Sc₆TeO₁₂ (#148), lead-on-scandium substitution, 1-in-12 replacement; MACE-MPA-0 (machine-learned potential); substitution energy: 7.20 eV
VIr6Rh (P4/mmm), Mn substituting for Ir (next to 8 Ir and 4 Rh), 1 in 24; PET-OMat-S (machine-learned potential); substitution energy: -0.29 eV
Ge₂Si (#20), bismuth-on-germanium substitution (site 2 of 3), 1-in-32 replacement; HSE06 hybrid DFT (remark: doubtful: it includes the strain energy of another functional's geometry); substitution energy: 1.47 eV
ScZrN2 (R-3m), As substituting for N, 1 in 14; HSE06 hybrid DFT; substitution energy: 4.46 eV
hexagonal GeSb₄Te₇, yttrium-on-antimony substitution (site 1 of 2), 1-in-12 replacement; r²SCAN+SOC (remark: doubtful: it includes the strain energy of another functional's geometry); substitution energy: -3.71 eV
La₂Pd₂PAsO₂ (#99), tin-on-arsenic substitution, 1-in-4 replacement; vdW-DF2 (remark: doubtful: it includes the strain energy of another functional's geometry); substitution energy: 0.13 eV
D022 TiAl₃, bismuth-on-aluminum substitution (site 2 of 2), 1-in-27 replacement; DFT (PBEsol); substitution energy: 1.18 eV
hexagonal BaFeO₃, arsenic-on-iron substitution (site 2 of 2), 1-in-6 replacement; r2SCAN meta-GGA (remark: doubtful); substitution energy: -0.23 eV
VPt₃ (#221), nickel-on-platinum substitution, 1-in-24 replacement; PET-OMat-S (machine-learned potential); substitution energy: 0.24 eV
ordered Cs₀.₅Rb₀.₅ZnP (#164), barium-on-cesium substitution, 1-in-4 replacement; PET-OMat-S (machine-learned potential); substitution energy: -0.31 eV
Ta₂RuPt (#139), iron-on-ruthenium substitution, 1-in-8 replacement; r2SCAN meta-GGA; substitution energy: 1.28 eV
D022 TaAl₃, iridium-on-tantalum substitution, 1-in-9 replacement; DFT (PBEsol); substitution energy: 0.10 eV
Ta2Nb3VN6 (P-6m2), W substituting for Nb (site 2 of 2), 1 in 12; HSE06 hybrid DFT; substitution energy: 2.18 eV
Ti₅Nb₃C₂N₆ (#6), hafnium-on-niobium substitution (next to 1 C and 5 N), 1-in-6 replacement; DFT (PBEsol); substitution energy: -1.16 eV
Pd₃Se₈ (#148), nickel-on-palladium substitution, 1-in-9 replacement; DFT (PBEsol) (remark: doubtful: the cells may differ in a second way, such as a distortion that only some of them made, so their differences needn't come from the stated change); substitution energy: 0.33 eV
CuBC₄N₄ (#215), bromine-on-nitrogen substitution, 1-in-16 replacement; MS0 (remark: doubtful: it includes the strain energy of another functional's geometry); substitution energy: 3.32 eV
SrAg2S2 (Fddd), K substituting for Sr, 1 in 6; r2SCAN meta-GGA; substitution energy: 3.20 eV
Y₂Cu₃InGa₄ (#21), zinc-on-gallium substitution (site 1 of 3), 1-in-12 replacement; DFT (PBEsol); substitution energy: 0.53 eV
chalcopyrite MgSiAs₂ (#122), gold-on-silicon substitution, 1-in-8 replacement; MACE-MPA-0 (machine-learned potential); substitution energy: 1.65 eV
Y₃BiO₃ (#2), selenium-on-oxygen substitution (site 3 of 3), 1-in-12 replacement; SevenNet-l3i5 (machine-learned potential); substitution energy: 3.14 eV
Hf3AlN2 (P63/mmc), Ge substituting for Al, 1 in 8; rMS-RPBEl (remark: doubtful: it includes the strain energy of another functional's geometry); substitution energy: -0.37 eV
AgCu₂PS₄ (#31), selenium-on-sulfur substitution (site 1 of 3), 1-in-16 replacement; PET-OMat-S (machine-learned potential); substitution energy: 0.30 eV
TaNb7N4 (P3m1), B substituting for N (site 2 of 4), 1 in 16; SevenNet-0 (machine-learned potential); substitution energy: 0.76 eV
Ir₄Cu (#87), silver-on-copper substitution, 1-in-8 replacement; PET-MAD-S 1.6 (machine-learned potential); substitution energy: 1.21 eV
Sc₂ZnGa (#123), lithium-on-gallium substitution, 1-in-8 replacement; r2SCAN meta-GGA; substitution energy: 1.34 eV
HfZr2TiS8 (P1), Se substituting for S (site 8 of 8), 1 in 16; rVV10 (remark: doubtful: it relaxed to a cell whose proportions differ from the given one's by over 8%); substitution energy: 0.65 eV
Mg₄IrZn (#140), platinum-on-iridium substitution, 1-in-8 replacement; DFT (PBEsol); substitution energy: -0.91 eV
M-EuTaO₄, fluorine-on-oxygen substitution (3-fold site), 1-in-16 replacement; DFT (PBEsol); substitution energy: -1.98 eV
Ta₂NbW₄ (#8), zirconium-on-tantalum substitution (8-fold site), 1-in-8 replacement; PET-OMAD-S (machine-learned potential); substitution energy: 0.71 eV
A15 Nb₃Au, tungsten-on-niobium substitution, 1-in-24 replacement; r²SCAN+D3(BJ)-ATM; substitution energy: 0.75 eV
beta-Nb₂C, arsenic-on-niobium substitution, 1-in-18 replacement; DFT (PBEsol); substitution energy: 3.32 eV
La₂GeI₂, bromine-on-iodine substitution in a sheet, 1-in-14 replacement; vdW-DF3-opt1 (remark: doubtful: it includes the strain energy of another functional's geometry); substitution energy: -0.49 eV